Computed values

crystal	case	functional	remark	shift in VB offset, ZrS2 VB top minus polar-layer VB top [eV]	Δ[E_CBM(ZrS2) − E_CBM(polar layer)] [eV]	relative electrostatic potential shift ΔV_avg (ZrS2 atomic-site average minus polar-layer atomic-site average) [V]
ZrS2 monolayer on a polar CuGaP2Se6 monolayer	√3×√3 on 1×1 cells, rotated by 30°, the polar layer strained to fit, as the polar layer's dipole switches from away from ZrS2 to toward it	HSE06 on r2SCAN+rVV10 geometries	not checked against measurements	-0.311	-0.335	0.322